the gas-phase dissociation Ru(allyl)Cl(CO) → RuCl(CO) + allyl was studied in B2GP-PLYP-D3(BJ)//ωB97X-D3(BJ) (remark: not checked against measurements; a ground state's spin is unsure), where its bond dissociation energy at 0 K equals 3.68 eV.
Within r²SCAN+rVV10//rev-vdW-DF2, CNH₂(ads) → CNH(ads) + H(ads) on TiN(100) with mixed N/Ti termination (remark: the same calculation in rev-vdW-DF2 missed its lab check) is found to have a transition-state energy relative to the adsorbed reactant of 0.86 eV.
Within DFT (r2SCAN), an O atom (of a hydroxyl; neighbours Zn at 2.02 Å (which has 4 O), In at 2.29 Å (6 O), Zn at 2.32 Å (5 O); H at 0.970 Å; 0.97 Å from the defect) at interstitial H (charge +1; as a hydroxyl; nearest metals Zn at 2.3 Å, Zn at 2.6 Å, Zn at 2.7 Å, In at 2.8 Å and In at 2.8 Å) in amorphous oxide with a metal composition of In:Ga:Zn = 4:2:3 (remark: such values missed their lab check; a learned potential made the glass) is found to have a ¹⁷O NMR quadrupolar coupling parameter C_Q of -6.29 MHz and a ηQ of 0.74.
Within rev-vdW-DF2//r²SCAN+rVV10, the reaction AlMe3 → C3H8Al* + H* (by C-H scission; AlMe3 = trimethylaluminium) on clean Cu(111) (cell footprint 0.88 nm²) (remark: not checked against measurements) is found to have a reaction energy to the adsorbed products, relative to the separated reactants of -0.43 eV.
Within HISS, a regular As-As bond near the interface of Al2O3 on As-terminated In0.5Ga0.5As(001) (1.2 Å into the In0.5Ga0.5As from interface 2, the lower As-terminated (001) face of In0.5Ga0.5As against Al2O3, total charge 0, reaction: As-As + H2 → As-H + H-As) (remark: one path at one site in one model; not checked against measurements) is found to have a reaction energy (negative = exothermic) of -0.22 eV.
NH₂ adsorbate on the (0001) surface of α-quartz SiO₂ with a geminal silanol coverage of 9.7 per nm² (molecular adsorption, coverage 0.70 nm⁻²) was studied in r²SCAN+rVV10, where its shortest hydrogen bond donated by surface O-H groups, H···N distance equals 1.67 angstrom and its largest Δr(N–H) upon adsorption equals -0.005 angstrom.
Within r²SCAN+rVV10, the reaction Si-O + HCl → Si-Cl + H-O of one molecule with one Si-O bond in OSG (SiCOH) with one methyl group per three Si atoms (modeled as Si₃₀C₁₀O₅₅H₃₀) (lowest of all such bonds tested) (remark: this method missed its lab check on reaction energies; the glass is a bond-switching model) is found to have a reaction energy relative to the gas-phase molecule and the pristine glass (negative = exothermic) of -0.39 eV.
Within r²SCAN with HSE06 band edges, interstitial Ni in ZrO2 [P42/nmc] (remark: a lower state may be missing; less sure for a partly filled d or f shell; the host's gap may be too narrow) is found to have a (+2/+1) defect level above the top of the valence band of 3.47 eV, a (+2/+1) defect level below the bottom of the conduction band of 2.24 eV, a (+1/0) defect level above the top of the valence band of 4.29 eV and a donor ionization energy (+1/0) of 1.42 eV.
Within optB88-vdW//rev-vdW-DF2, Ru(cod) adsorbed on Ru(0001) (cod: 1,5-cyclooctadiene) (remark: the same calculation in rev-vdW-DF2 missed its lab check) is found to have an E_form (ref. Ru(s), CH₄(g), H₂(g)) of 7.24 eV.
The reaction PH2* + H* → PH* + H2(g) (elimination from an adsorbed fragment; the group's H leaves with the other site's H, and its P atom bonds to that site) at neighbouring atoms of two dimers in one row (Si-PH2 and Si-H) on otherwise H-covered Si(001)-2×1 (2.36 nm² cell) was studied in transition-state theory on rev-vdW-DF2//r²SCAN+rVV10 (remark: not checked against measurements), where its log k (base 10, s⁻¹), 400 °C equals -1.7, its log k (base 10, s⁻¹), 600 °C equals 2.2, its log k (base 10, s⁻¹), 800 °C equals 4.7 and its log k (base 10, s⁻¹), 1000 °C equals 6.4.
Within DFT (r2SCAN), an O atom (bonded to 1 In and 2 Ga; 3.04 Å from the defect) at an O vacancy (charge 0; the missing O was bonded to 3 In and 1 Zn; nearest metals In at 1.4 Å, In at 2.0 Å, In at 2.7 Å, Zn at 2.7 Å and Ga at 3.1 Å) in InGaZnO₄ (amorphous, quench rate = 3 K/ps) (remark: not checked against measurements; a learned potential made the glass; it may ionize in a larger cell; with the core hole its sign may differ) is found to have an initial-state contribution to the O 1s binding energy shift from the average over O atoms in the defect-free film of -0.54 eV and a change in the atom's initial-state O 1s binding energy on introducing the defect of -0.14 eV.
A surface Al atom (bonded to 6 Ru and 4 Al, and to Cl of the adsorbate; level with the adsorbate-free surface's top heavy atom) beside reacted SiH2Cl2 (split into ClSi (on Ru), 2 × H (on Ru) and Cl (on Al and Ru)) on bare (110) face of RuAl (surface concentration Γ = 1.00 nm⁻²) was studied in PBEsol ΔSCF on r²SCAN+rVV10 geometries (remark: its lab check passed, but had no case like this; its calibration, in a metal, may not carry over; other products may be lower), where its Al 2p3/2 core-level binding energy (CLBE, Fermi-level reference, aligned to one measured peak) equals 72.64 eV.
The metal atom (of those within 4 Å) whose 1s level changes most at an O vacancy (charge +2) in amorphous ternary oxide containing indium and zinc in a mole ratio of 1 to 5 was studied in r²SCAN ΔSCF (remark: not checked against measurements; a learned potential made the glass; some sites include a lasting rearrangement of the glass), where its Zn 2p binding energy shift scatter (1σ, 7 sites where the selected atom is Zn) equals 0.39 eV.
a Si dangling bond with mixed back-bonding (two C, one N) near nitrided-SiO2-covered 4H-SiC(11-20) (0.6 Å into the 4H-SiC from interface 1, total charge 0, reaction: Si-H + HF → Si-F + H2) was studied in HSE06 + transition-state theory with a kT/h prefactor (remark: one path at one site in one model; an end point may not be fully relaxed; the products have a lower arrangement; not checked against measurements), where its log10 of the reverse-reaction rate per second with zero-point vibrational energy correction, 125 °C equals -9.5 and its log10 of the reverse-reaction rate per second with zero-point vibrational energy correction, 400 °C equals -0.1.
The reaction SiH4(g) + H* → SiH3* + H2(g) (exchange with a surface group; the two bonds swap partners) at a surface Ge atom next to Ge on H-covered Si(001)-2×1 (2.36 nm² cell) was studied in transition-state theory on ωB97M-V//r²SCAN+rVV10 with a CCSD(T) cluster correction (remark: not checked against measurements), where its log rate (base 10, s⁻¹ per free site) with the gas at 1 Torr as the initial state, at 400 °C equals -15.2, its log rate (base 10, s⁻¹ per free site) with the gas at 1 Torr as the initial state, at 600 °C equals -10.8, its log rate (base 10, s⁻¹ per free site) with the gas at 1 Torr as the initial state, at 800 °C equals -8.0, its log rate (base 10, s⁻¹ per free site) with the gas at 1 Torr as the initial state, at 1000 °C equals -6.1 and its log10 of the surface reaction rate constant in s⁻¹, starting from the adsorbed state, at 400 °C equals -8.1.
aluminum–ligand bond scission Al(N(CH₃)₂)F₂* → AlF₂* + N(CH₃)₂* on Al/Ni-terminated NiAl(110) was studied in harmonic transition-state theory on RPBE//rev-vdW-DF2, where its log₁₀ of the forward rate constant kf (s⁻¹) at 200 °C equals 4.6, its log₁₀ of the forward rate constant kf (s⁻¹) at 300 °C equals 6.2, its log₁₀ of the forward rate constant kf (s⁻¹) at 400 °C equals 7.3, its common logarithm of the rate constant of the back reaction in s⁻¹ per site, at 300 °C and unit coverages equals 12.3 and its log10 of the probability of reaction per surface impingement from the gas at 300 °C equals -2.8.
the transition-state structure for vapor-phase formation of Mo(NHSiH₂NHSiH₂F)F₅ from MoF₆ and cyclo-(NHSiH₂NHSiH₂) (singlet path; second reactant: a molecular model of a silazane ring of two Si; surface modeled: silicon nitride) was studied in ωB97X-D3(BJ), where its d(Mo–F) of the breaking bond equals 2.04 angstrom, its MBO(Mo–F) for the breaking bond equals 0.58, its d(Si–N) of the breaking bond equals 1.89 angstrom, its MBO(Si–N) for the breaking bond equals 0.73, its interatomic distance R(Mo-N) of the incipient bond equals 2.13 angstrom and its Mayer's bond order for the nascent molybdenum-nitrogen bond equals 0.73.
aqueous complex formation ([Pb(H₂O)₆]^2+ + HO₂^- = [Pb(HO₂)(H₂O)₄]^+ + 2 H₂O) (ligand, in any protonation state: peroxide) was studied in DLPNO-CCSD(T)/CBS//B3LYP-D4 plus ωB97M-V/SMD solvation with no outer waters (remark: the same calculation in ωB97M-V/SMD missed its lab check; the method's mean absolute error on like measurements is 9.5 log units), where its log stability constant (log₁₀ K) at 25 °C equals 13.8.
A Zn atom (bonded to 4 O; to 5 O without the defect; 2.54 Å from the defect) at interstitial H (charge -1; as a hydroxyl; nearest metals Zn at 2.5 Å, Ga at 2.6 Å, In at 2.8 Å, In at 2.9 Å and In at 3.0 Å) in amorphous oxide with a metal composition of In:Ga:Zn = 2:3:1 was studied in DFT (r2SCAN) (remark: not checked against measurements; a learned potential made the glass; metals trap two of the electrons, and in HSE06 such forms are almost never as stable as charge +1; includes a lasting rearrangement of the glass; without the cell's charged background, about 0.2 eV higher per unit of positive charge; with the core hole its sign may differ), where its initial-state contribution to the Zn 1s binding energy shift from the average over Zn atoms in the defect-free film equals 0.11 eV and its change in the atom's initial-state Zn 1s binding energy on introducing the defect equals -0.06 eV.
the gas-phase abstraction Si(CH3)3(N(CH3)2) + CH3 → Si(CH2)(CH3)2(N(CH3)2) + CH4 was studied in ωB97M-V//ωB97X-D3(BJ), where its ratio of the Eckart tunneling-corrected to the uncorrected rate constant for the highest TS at 100 °C equals 12, its ratio of the Eckart tunneling-corrected to the uncorrected rate constant for the highest TS at 200 °C equals 4.2, its ratio of the Eckart tunneling-corrected to the uncorrected rate constant for the highest TS at 300 °C equals 2.6 and its ratio of the Eckart tunneling-corrected to the uncorrected rate constant for the highest TS at 400 °C equals 2.
TiF₂ [Fm-3m] was studied in r²SCAN+rVV10//rev-vdW-DF2 (remark: open d shells are described poorly without a U; only collinear orders in a small cell were searched), where its net moment m per formula unit equals 2 μ_B and its maximum magnetic moment on an individual atom equals 1.82 μ_B.
PtGa [P213] (r2SCAN structure) was studied in r²SCAN with spin–orbit coupling + Boltzmann transport with a constant mean free path (remark: not checked against measurements), where its relative resistivity change in a transverse magnetic field (orbital effect, averaged over three axes, B times mean free path of 100 T nm) equals 2.2 %, its relative resistivity change in a transverse magnetic field (orbital effect, averaged over three axes, B times mean free path of 1000 T nm) equals 80 %, its orbital magnetoresistance with field parallel to current (average of three axes, B times mean free path = 100 T nm) equals 0.45 % and its orbital magnetoresistance with field parallel to current (average of three axes, B times mean free path = 1000 T nm) equals 6.8 %.
Within r²SCAN+rVV10, one CO molecule in hydrogenated amorphous carbon with 36 atomic percent hydrogen (simulated as C₉₆H₅₄) (saddle-point configuration in one cell's bottleneck window, ringed by 21 C atoms, centered 1.32 Å from the nearest glass atom before guest insertion, minimum guest–host separation 2.03 Å (O–H)) (remark: the glass is a bond-switching model; for the intact gas, which may also react with the glass) is found to have a highest harmonic vibrational wavenumber of the guest in the rigid glass of 2090 1/cm, an ω_harm of the guest (2nd highest mode, fixed host) of 320 1/cm, a 3rd highest harmonic frequency from the guest-only partial Hessian of 260 1/cm, a 4th highest harmonic frequency of the guest (host atoms fixed) of 170 1/cm and a 5th highest harmonic frequency of the guest (host atoms fixed) of 160 1/cm.
lanthanum-doped wurtzite Al₀.₆₇Sc₀.₃₃N (16.7% of cation sites) (fully relaxed, single Al₂₄Sc₁₆La₈N₄₈ SQS, single domain) was studied in DFT (PBEsol) (remark: not checked against measurements), where its e33 equals 2.26 C/m2, its e31 equals -0.72 C/m2, its e15 equals -0.51 C/m2 and its e31,f piezoelectric coefficient of a substrate-clamped film equals -2.15 C/m2.
Cu replacing Si at the Σ5 (310) symmetric tilt boundary about [001] in fluorite-structured CoSi₂ (0.89 nm² per solute atom) was studied in DFT (PBEsol) (remark: not checked against measurements; the fracture surfaces are metastable), where its effect of solute on work of separation, per solute atom, Rice-Wang (positive = cohesion-enhancing, negative = embrittling), ground-state solute site on either fracture surface equals -0.35 eV.
Within HSEsol, a substitutional Li impurity at the Mg site in MgO (energetically preferred configuration in each charge state) (remark: the supercell may bias an open shell's anisotropy; not checked against measurements) is found to have a strain derivative of the defect formation energy, dE_f/dε, for biaxial tension in the (001) plane, q = +1, EF at the VBM of -19 meV/%, a strain sensitivity of the defect formation energy under [110] uniaxial tensile stress, signed minimum over orientations (q = +1, Fermi level at VBM) of -29 meV/% and a maximum strain derivative of the defect formation energy over orientations, uniaxial tension along [110], charge state +1, Fermi level at the VBM of 11 meV/%.
Within rev-vdW-DF2, solid Ru(C12H13)(C5H5) (C12H13 has SMILES C1=CC(CCc2ccc[cH-]2)=CC1) (molecular crystal, space group P21/c, 4 formula units per primitive cell, hypothetical packing copied from the Fe analogue, an ordered model of a disordered crystal) is found to have a mean Ru–C bond distance of 2.188 angstrom, a minimum intermolecular C–H distance of 2.71 angstrom, a nearest H–H distance between neighbouring molecules of 2.18 angstrom, a nearest C–C distance between neighbouring molecules of 3.54 angstrom and a minimum intermolecular Ru–C distance of 4.11 angstrom.
Within CCSD(T)//ωB97X-D3(BJ), the appearance of F⁺ from gaseous ZnHF under electron impact (co-products: ZnH + 2 e⁻) (remark: not checked against measurements) is found to have a 0 K thermochemical threshold energy of 22.92 eV.
the Σ5 (310)[001] symmetric tilt grain boundary in CsCl-type IrAl was studied in DFT (r2SCAN) (remark: not checked against measurements), where its grain-boundary energy γGB equals 1.369 J/m² and its area-normalised excess volume equals 0.50 angstrom.
Within RPBE//rev-vdW-DF2, the reaction dmap* → CH3N(CH3)CH2C(CH3)O* + H* on Al-terminated θ-CuAl2(001) (dmap: 1-dimethylamino-2-propoxide) (remark: the saddle has no imaginary mode on a rigid slab) is found to have a transition-state energy relative to the adsorbed reactant of 1.78 eV.
Within RPBE//r²SCAN+rVV10, the reaction Al(CH3)* + 2 F* → AlF2(CH3)(g) at the added Al atom (originally bonded to 5 F) on α-AlF₃(01-12) plus one AlF₃ unit (simulation cell with a 1.92 nm² cross-section parallel to the surface) (remark: not checked against measurements) is found to have an E_des of the etch product of 1.73 eV.
Within r²SCAN+rVV10, N_Se point defect in unsupported puckered 2D SnSe (remark: one charge is never the lowest in HSE06 (negative U); such values missed their lab check) is found to have a (+1/0) defect level above the top of the valence band of 0.11 eV, a donor ionization energy (+1/0) of 1.27 eV, a vacuum-aligned ε(+1/0) of -4.54 eV, an acceptor ionization energy (0/-1) of 0.27 eV, a (0/-1) defect level below the bottom of the conduction band of 1.12 eV and a vacuum-aligned ε(0/-1) of -4.38 eV.